DFT results

With DFT-PBEsol, we obtain for W3MoO12 (I4mm) (+1.5% biaxial strain in the (100) plane) (remark: doubtful) an effective mass of electrons of 0.23 m_e.
With GLLB-SC, we obtain for InGa5N6 (Cm) (+2% biaxial strain in the (001) plane) an effective mass of electrons of 0.14 m_e.
Calculations on wolframite-type MgWO4 (#13) (-2% biaxial strain in the (010) plane) with mBJ yield an effective mass of electrons of 2.26 m_e.
Calculations on LaBiAl2O6 (#125) with DFT-PBEsol yield an effective mass of electrons of 0.59 m_e.
Calculations on CdSnO2 (P21/m) (at 8 GPa) with DFT-r2SCAN (remark: doubtful: the gap is so narrow that the bands may be inverted) yield an effective mass of electrons of 0.30 m_e.
Calculations on Ba2YInSe5 (Cmc21) (+4.5% biaxial strain in the (001) plane, other dimensions held) with DFT-PBEsol yield an effective mass of electrons of 0.21 m_e.
Calculations on WO3 (P-421m) (-1.2% biaxial strain in the (001) plane) with DFT-r2SCAN (remark: doubtful) yield an effective mass of electrons of 0.32 m_e. When unstrained WO3 (P21/c) is measured, the electron mass is 0.9 m_e (298 K, approximate value).
Calculations on LaLuTa2O8 (C2) (-2.4% biaxial strain in the (100) plane) with r2SCAN+rVV10 yield an effective mass of electrons of 1.45 m_e.
With DFT-PBE, we obtain for YLuAl2O6 (#121) an effective mass of electrons of 0.73 m_e.
Calculations on Na2TaNbS6 (#146) with DFT-PBE yield an effective mass of electrons of 0.51 m_e.
Calculations on a nanosheet of ordered GeS0.5Se0.5 with revTPSS (remark: doubtful) yield an effective mass of electrons of 0.30 m_e.
With DFT-PBEsol, we obtain for HfSnTi2O8 (#3) (remark: doubtful) an effective mass of electrons of 4.41 m_e.